* NaSbBr2F2 (space group #2): GLLB-SC computed GLLB-SC band gap 5.14 eV